Computed values

Task: estimate the r2SCAN+rVV10 result for the Ru_5 cluster on fluorinated α-Al2O3(0001) (15.3 bridging F/nm²) (lowest-energy structure found, unreacted with the surface) (remark: this method missed its lab check).
Answer: binding energy per atom against isolated adatoms (positive if bound) 2.85 eV, energy to detach one atom as an isolated adatom 4.02 eV, energy per atom relative to the bulk metal 3.65 eV, binding energy per atom against free atoms (positive if bound) 3.03 eV and energy to split into adsorbed clusters of 3 and 2 atoms 4.91 eV

Task: estimate the DFT (PBEsol) result for a 2-atom Ir cluster on bare Ge(100), with buckled dimers (p(2×2)) (lowest form found, including any reaction with the surface) (remark: the same calculation in r2SCAN+rVV10 missed its lab check; may include a change of the surface itself; an atom lies within the surface; it reacts with the surface, and a lower structure may well be missing).
Answer: binding energy per atom against isolated adatoms (positive if bound) -0.03 eV

Task: estimate the DFT (PBEsol) result for a 4-atom W cluster on bare GaN(10-10) (lowest form found, unreacted with the surface) (remark: the same calculation in r2SCAN+rVV10 missed its lab check; the intact adatom is only metastable; rests on an intact structure that is metastable against reacting with the surface; the flat form isn't level).
Answer: binding energy per atom against isolated adatoms (positive if bound) 1.32 eV and energy to detach one atom as an isolated adatom 2.11 eV

Q: What does RPBE give for Ti5/Rh(111) (lowest-energy structure found, unreacted with the surface) (remark: the same calculation in r2SCAN+rVV10 missed its lab check; a larger cell may hold a lower, longer shape)?
A: The binding energy per atom against isolated adatoms (positive if bound) is -0.35 eV, the energy per atom relative to the bulk metal is -0.75 eV and the binding energy per atom against free atoms (positive if bound) is 5.56 eV.